{"compound": "bimolecular gas-phase abstraction step H + TiF4 → TiF3 + HF", "method": "transition-state theory with Eckart tunneling on PW6B95-D3(BJ)//ωB97X-D3(BJ)", "remark": "not checked against measurements", "log10(k∞/cm³ molecule⁻¹ s⁻¹) at 100 °C": -20.5, "log10(k∞/cm³ molecule⁻¹ s⁻¹) at 200 °C": -18.3, "log10(k∞/cm³ molecule⁻¹ s⁻¹) at 300 °C": -16.8, "log10(k∞/cm³ molecule⁻¹ s⁻¹) at 400 °C": -15.7}
{"compound": "gas-phase abstraction CuCl + H → Cu + HCl", "method": "transition-state theory with Eckart tunneling on ωB97M-V//ωB97X-D3(BJ)", "remark": "not checked against measurements; in ωB97M-V at 300 °C it's limited by collisions, so only an upper bound; overstated, as the saddle lies below the reactants", "log10(k∞/cm³ molecule⁻¹ s⁻¹) at 100 °C": -8.7, "log10(k∞/cm³ molecule⁻¹ s⁻¹) at 200 °C": -8.6, "log10(k∞/cm³ molecule⁻¹ s⁻¹) at 300 °C": -8.6, "log10(k∞/cm³ molecule⁻¹ s⁻¹) at 400 °C": -8.6}
{"compound": "the gas-phase ligand exchange Rh(CH2CHCH2)3 + BCl3 → Rh(CH2CHCH2)2Cl + BCl2CH2CHCH2", "method": "transition-state theory with Eckart tunneling on PW6B95-D3(BJ)//ωB97X-D3(BJ)", "remark": "not checked against measurements; overstated, as the saddle lies below the reactants", "log10(k∞/cm³ molecule⁻¹ s⁻¹) at 100 °C": -14.7, "log10(k∞/cm³ molecule⁻¹ s⁻¹) at 200 °C": -15.0, "log10(k∞/cm³ molecule⁻¹ s⁻¹) at 300 °C": -15.1, "log10(k∞/cm³ molecule⁻¹ s⁻¹) at 400 °C": -15.1}
{"compound": "the gas-phase protolysis TiCpCl3 + CH3OH → Ti(CH3O)CpCl2 + HCl", "method": "transition-state theory with Eckart tunneling on PW6B95-D3(BJ)//ωB97X-D3(BJ)", "remark": "the same calculation in ωB97M-V missed its lab check on rates", "log10(k∞/cm³ molecule⁻¹ s⁻¹) at 100 °C": -20.8, "log10(k∞/cm³ molecule⁻¹ s⁻¹) at 200 °C": -19.7, "log10(k∞/cm³ molecule⁻¹ s⁻¹) at 300 °C": -18.9, "log10(k∞/cm³ molecule⁻¹ s⁻¹) at 400 °C": -18.4}
{"compound": "gas-phase ligand exchange Ir(hfac)(CO)2 + AlH3 → IrH(CO)2 + AlH2(hfac)", "system": "hfac: hexafluoroacetylacetonate", "method": "transition-state theory with Eckart tunneling on PW6B95-D3(BJ)//ωB97X-D3(BJ)", "remark": "not checked against measurements; overstated, as the saddle lies below the reactants; the pair may be trapped as a complex", "log10(k∞/cm³ molecule⁻¹ s⁻¹) at 100 °C": -10.3, "log10(k∞/cm³ molecule⁻¹ s⁻¹) at 200 °C": -10.9, "log10(k∞/cm³ molecule⁻¹ s⁻¹) at 300 °C": -11.3, "log10(k∞/cm³ molecule⁻¹ s⁻¹) at 400 °C": -11.6}
{"compound": "gas-phase silylation Ir(acac)(CO)2 + SiH4 → Ir(SiH3)(CO)2 + Hacac", "system": "Hacac: acetylacetone (enol), acac: acetylacetonate", "method": "transition-state theory with Eckart tunneling on ωB97M-V//ωB97X-D3(BJ)", "remark": "not checked against measurements", "log10(k∞/cm³ molecule⁻¹ s⁻¹) at 100 °C": -29.0, "log10(k∞/cm³ molecule⁻¹ s⁻¹) at 200 °C": -25.4, "log10(k∞/cm³ molecule⁻¹ s⁻¹) at 300 °C": -23.1, "log10(k∞/cm³ molecule⁻¹ s⁻¹) at 400 °C": -21.4}
{"compound": "gas-phase protolysis Ir(acac)(cod) + HCl → Ir(cod)Cl + Hacac", "system": "Hacac: acetylacetone (enol), acac: acetylacetonate, cod: 1,5-cyclooctadiene", "method": "transition-state theory with Eckart tunneling on PBE0-D3(BJ)//ωB97X-D3(BJ)", "remark": "the same calculation in ωB97M-V missed its lab check on rates", "log10(k∞/cm³ molecule⁻¹ s⁻¹) at 100 °C": -17.6, "log10(k∞/cm³ molecule⁻¹ s⁻¹) at 200 °C": -16.7, "log10(k∞/cm³ molecule⁻¹ s⁻¹) at 300 °C": -16.0, "log10(k∞/cm³ molecule⁻¹ s⁻¹) at 400 °C": -15.6}
{"compound": "gas-phase ligand exchange Ir(EtCp)(chd) + Al(CH3)3 → Ir(CH3)(chd) + Al(EtCp)(CH3)2", "system": "chd: 1,3-cyclohexadiene", "method": "transition-state theory with Eckart tunneling on ωB97M-V//ωB97X-D3(BJ)", "remark": "not checked against measurements; in ωB97M-V at 300 °C it's limited by the products' separation, so only an upper bound", "log10(k∞/cm³ molecule⁻¹ s⁻¹) at 100 °C": -34.7, "log10(k∞/cm³ molecule⁻¹ s⁻¹) at 200 °C": -29.0, "log10(k∞/cm³ molecule⁻¹ s⁻¹) at 300 °C": -25.6, "log10(k∞/cm³ molecule⁻¹ s⁻¹) at 400 °C": -23.9}